CdI2-type NiO2 by HSE06+D3(BJ) -> calculated width of the largest electronic gap close to EF 2.446 eV, calculated gap between the highest occupied and lowest unoccupied levels 2.446 eV
silver copper indium telluride (AgCuIn2Te4) (space group I-42m, no. 121), (100)-oriented surface, 9.5 Å slab by LDA -> IP 5.0 eV